oxygen-vacancy–nitrogen complex near the interface of an amorphous HfO₂ film on amorphous SiO₂, 1.5 Å into the amorphous SiO2 from interface 1 / r2SCAN (remark: one site in one model; not checked against measurements) / N binding energy at fixed charge state q = +1 (free-atom reference, positive = bound) 4.45 eV / N binding energy at fixed charge state q = 0 (free-atom reference, positive = bound) 5.60 eV / binding energy Eb referenced to an isolated N atom, positive for a bound state, for the Fermi level at the valence band maximum of amorphous HfO₂ 1.39 eV / energy gain on capture of a free N atom (positive if bound), Fermi level at the centre of the a-HfO₂ gap 6.07 eV / nitrogen binding energy (positive when bound, relative to the free atom) for EF at the bottom of the conduction band of amorphous HfO₂ 9.13 eV
near-interfacial V_O defect with one N atom added, a-SiO₂ on a-InGaZnO₄, model #2, 2.3 Å into the amorphous InGaZnO4 from interface 1 / HSE06 (remark: one site in one model; the defect moves or rebonds away from this site; an unsure charge correction; a lower structure may be missing; not checked against measurements) / binding energy Eb referenced to an isolated N atom, positive for a bound state, for the Fermi level at the valence band maximum of amorphous InGaZnO₄ 7.21 eV / energy gain on capture of a free N atom (positive if bound), Fermi level at the centre of the a-InGaZnO₄ gap 3.28 eV
N-decorated V_O near the interface between amorphous Al₂O₃ and the (2̄01) face of β-Ga₂O₃, 1.1 Å into the amorphous Al2O3 from interface 1 / r2SCAN (remark: one site in one model; a lower structure may be missing; not checked against measurements) / N binding energy at fixed charge state q = +2 (free-atom reference, positive = bound) 3.24 eV / binding energy (positive if bound) relative to a free N atom (Fermi level at mid-gap of β-Ga2O3) 4.41 eV
oxygen-vacancy–nitrogen complex near the interface of an amorphous HfO₂ film on amorphous In₂O₃, 1.0 Å into the amorphous HfO2 from interface 1 / HSE06 (remark: one site in one model; a lower structure may be missing; the defect moves or rebonds away from this site; includes a wider rearrangement of the stack; not checked against measurements) / binding energy Eb referenced to an isolated N atom, positive for a bound state, for the Fermi level at the valence band maximum of amorphous In₂O₃ 7.51 eV / energy gain on capture of a free N atom (positive if bound), Fermi level at the centre of the a-In₂O₃ gap 4.45 eV